Simulation summary

compound & space group & case & functional & strain normal to the (0001) plane [%] \\
\hline
MoCrS2Se2 & P3m1, No. 156 & biaxially strained by +2.4% in the (0001) plane & rev-vdW-DF2 & -2.421 \\
Mo3AlC2 & P6_3/mmc, No. 194 & biaxially strained by -2.4% in the (0001) plane & r2SCAN meta-GGA & 2.189 \\